Computed values

According to r2SCAN+rVV10, chalcopyrite ZnSiAs2 (temperature: 100) has a κL,c(100 K) from DFT (r2SCAN) + phonon BTE of 92.14 W m⁻¹ K⁻¹.